HSE06 gives a Hf atom (bonded to 5 O at 2.03 to 2.76 Å; 1.8 Å from the defect's centre; 0.5 Å into the amorphous HfO2 from the interface) at an O vacancy (charge -2; 0.5 Å into the amorphous HfO2 from the interface) in a stack of a-HfO2/a-Al2O3 stack (remark: one small model of the interface; includes a wider rearrangement of the stack) a net charge on Hf from ground-state IAO population analysis of 1.15 e.

RPBE//r2SCAN+rVV10 predicts that the reaction O-H* + AlMe3 → O-AlMe2* + CH4 (first ligand exchange) on rutile SnO2(110), hydroxylated with 4.7 terminal OH/nm² and 4.7 bridging OH/nm² (surface supercell of 1.29 nm²) (remark: not checked against measurements; other bonds change too; sensitive to the slab's thickness) has an adsorption energy of the reactant before it reacts (negative values mean binding) of 0.03 eV, an overall reaction energy, from separated reactants to separated products of -2.03 eV, a ΔE_rxn from the separated reactants to the adsorbed products, prior to desorption of -1.92 eV and a desorption energy of the gas-phase product of -0.10 eV.

rev-vdW-DF2 predicts that the elementary step IrCl(CO)3* → IrCl(CO)2* + CO* on IrAl(110) (Al/Ir termination) precovered with 5.9 Cl per nm² (A = 1.02 nm²) (remark: the surface itself rearranges; the layer rearranges into a higher form than its reference, and a lower one may exist; further bonds break past the saddle) has a breaking Ir-C bond distance at the TS of 2.75 Å, a rigid-slab imaginary frequency at the first-order saddle point, given as a positive number of 27 cm⁻¹, a q_Bader(ads) at the TS of -1.15 e and a ZPE correction to Ea,fwd of -0.02 eV.

HSE06 ΔSCF on r2SCAN geometries gives a Ga atom (with a share of the trapped electrons; neighbours O at 1.82, 1.87 and 1.94 Å; nearest metal In at 2.59 Å; 2.11 Å from the defect) at an O vacancy holding one H (charge -1; as H on metal; the missing O was bonded to 2 In, 1 Ga and 1 Zn; nearest metals Zn at 2.0 Å, Ga at 2.1 Å, In at 2.3 Å, In at 2.5 Å and In at 3.2 Å) in a-InGaZnO (In:Ga:Zn = 3:1:1) (remark: not checked against measurements; a learned potential made the glass; it may ionize in a larger cell; metals trap two of the electrons, and in HSE06 such forms are almost never as stable as charge +1; without the cell's charged background, about 0.2 eV higher per unit of positive charge) an EB(Ga 2p) − ⟨EB(Ga 2p, defect-free film)⟩ of -1.00 eV.

PBEsol ΔSCF on r2SCAN+rVV10 geometries predicts that a Si atom (in Cl3Si; bonded to 3 Cl, and to N of the surface) of the adsorbed product of the step Si2Cl6 → SiCl3* + SiCl3* (SiCl3 = trichlorosilyl) on bare AlN(10-10) (coverage 1.08 per nm²) (remark: its lab check passed, but had no case like this; the product may have lower forms) has a Si 2p3/2 binding energy (referenced to the vacuum level of the adsorbate-free surface, calibrated to one measured line) of 108.14 eV.

optB88-vdW on rev-vdW-DF2 geometries gives an ordered monolayer of the thiol C11H24S (R-SH → RS* + H*, R = undecyl, H* on a surface anion) on pristine (10-10) surface of wurtzite ZnO (Γ = 3.98 molecules nm⁻², 2/cell) (remark: this kind of calculation missed its lab check; such changes were mostly too negative) a vacuum level shift ΔE_vac on coating, excluding band bending of -0.79 eV.

r2SCAN gives interstitial Ar in cubic Sc2O3 in Ia-3 (remark: this charge state isn't settled) a nearest-neighbour Ar–O distance, charge state -2 of 2.37 Å.

PBEsol on r2SCAN+rVV10 geometries predicts that (La, Al) co-doped Ruddlesden-Popper Sr5Ti4O13 (2 La on Sr sites and 2 Al on Ti sites per 2 formula units) (lowest-energy arrangement found, stress-free, in P-1, axes from the undistorted RP structure with a ≤ b) (remark: not checked against measurements; its symmetry isn't settled) has an average a-axis dynamical effective charge of strontium of 2.48 e, a mean Born charge of strontium in the b direction of 2.48 e, a mean Z*cc(Sr) of 2.74 e, an average a-axis dynamical effective charge of lanthanum of 4.40 e, a mean Born charge of lanthanum in the b direction of 4.40 e and a mean Z*cc(La) of 3.85 e.